Calculated properties

Calculations on a free-standing (101) film of 8 cation layers cut from non-polar orthorhombic (Pbcn) ZrO2 (indexed on a 5.0 × 5.6 × 5.2 Å cell, with 3 H2O taken up on each face per 41 Å² cell) with PBEsol on r2SCAN+rVV10 geometries (remark: the same calculation in r2SCAN+rVV10 missed its lab check; the Pbcn crystal isn't quite a minimum; rough, as the bare film leaves this phase) yield an energy change from the bare film (per H2O taken up, negative if favorable) of -0.989 eV.
With HSE06 on r2SCAN+rVV10 geometries, we obtain for a free-standing (011) slab of polar orthorhombic (Pca21) HfO₂ with 8 cation layers (polar axis c, with 2 × (F⁻ added on the positive face and O replaced by F on the negative face) per 37 Å² cell) (remark: not checked against measurements; includes the effect of the field from its faces' net charge; it may have no barrier to the lower form; rough, as the bare film leaves this phase; only metastable) an energy change from the bare film (per pair of charges put on the faces, taking up HF and giving off H2O, negative if favorable) of -1.291 eV.
Calculations on a free-standing (112) slab of tetragonal (P42/nmc) Hf₀.₅Zr₀.₅O₂ with 8 cation layers (indexed on a 3.6 × 3.6 × 5.2 Å cell, Hf and Zr in alternate planes, with 3 HCl taken up on each face per 37 Å² cell) with r2SCAN+rVV10 (remark: not checked against measurements; it may have no barrier to the lower form; rough, as the bare film leaves this phase; only metastable) yield an energy change from the bare film (per HCl taken up, negative if favorable) of -1.525 eV.